| Crystal | Case | Theory | Remark | Solution energy (taking up hexagonal La2O3 and H2O and giving off monoclinic HfO2) [eV per La] | Change on doping in the vacuum-level step (face with the higher vacuum level before doping minus face with the lower vacuum level before doping) [eV] |
|---|---|---|---|---|---|
| slab model of the monoclinic Hf0.5Zr0.5O2 (001) surface (P21/c, free-standing, 6 cation layers) | Hf and Zr in alternate planes, 2×1 cell, bare, doped with 1 La for Hf and 1 interstitial H per 53 Å² cell, dopants in the outermost cation layer at the face with the lower vacuum level before doping | LDA on r2SCAN+rVV10 geometries | not checked against measurements | -2.607 | 0.53 |